Calculated properties

| crystal | system | functional | Bi 6p share of the extra electron's orbital in the relaxed anion [%] | root-mean-square radius of the extra electron's orbital in the relaxed anion [Å] |
|---|---|---|---|---|
| gaseous Bi(OH)2 | name: dihydroxobismuth | ωB97M-V//ωB97X-D3(BJ) | 94 | 2.0 |